cubic SrCd intermetallic (Pm-3m), substitutional K impurity at the Sr site, 1 out of 16; DFT-PBEsol; density of states within about 0.4 eV of the Fermi energy 0.727 states/eV per atom